* monoclinic hafnia, Y_Hf center, net magnetization 1 μB (q = 0), 0 μB (q = -1): hybrid DFT (HSE06) (remark: the same atoms are lower as another defect) total mass-weighted distortion ΔQ (0/-1) 3.34 amu^½ Å, max. atomic displacement, 0/-1 0.16 Å
* quartz (silica) (No. 154), Zn_Si center, spin magnetic moments of 1 and 0 μB in charge states +1 and 0, respectively, metastable in charge state +1: hybrid DFT (HSE06) (remark: it has rearranged away from the named sites; the same atoms are lower as another defect) total mass-weighted distortion ΔQ (+1/0) 8.17 amu^½ Å, max. atomic displacement, +1/0 0.90 Å
* wurtzite GaN (P63mc), interstitial Mo, net spin 0 μB at charge +4 and 1 μB at charge +3, in a metastable form at charge +3: DFT (r2SCAN) (remark: a lower electronic state was found) total mass-weighted distortion ΔQ (+4/+3) 3.30 amu^½ Å, max. atomic displacement, +4/+3 0.21 Å
* 4H-silicon carbide (No. 186), Ag_Si center, hexagonal Si site, spin moment 3 μB in charge state 0 and 2 μB in charge state -1: DFT (r2SCAN) (remark: the spin is unsure) total mass-weighted distortion ΔQ (0/-1) 0.69 amu^½ Å, max. atomic displacement, 0/-1 0.04 Å
* beta-silicon nitride, Os_Si center, net magnetization 1 μB (q = +1), 0 μB (q = 0): HISS total mass-weighted distortion ΔQ (+1/0) 1.75 amu^½ Å, max. atomic displacement, +1/0 0.11 Å
* InGaZnO4 (IGZO) (No. 10), (V_Ga + V_O) complex, cation-ordered cell, O site with 2 Ga + 2 Zn neighbours and average bond length 1.99 Å, M = 1 μB at charge 0, M = 0 μB at charge -1: hybrid DFT (HSE06) total mass-weighted distortion ΔQ (0/-1) 3.21 amu^½ Å, max. atomic displacement, 0/-1 0.21 Å
* diamond cubic Si (Fd-3m), C on Si's site next to Zn on Si's site, net spin 2 μB at charge 0 and 1 μB at charge -1: HISS (remark: the spin is unsure) total mass-weighted distortion ΔQ (0/-1) 1.61 amu^½ Å, max. atomic displacement, 0/-1 0.11 Å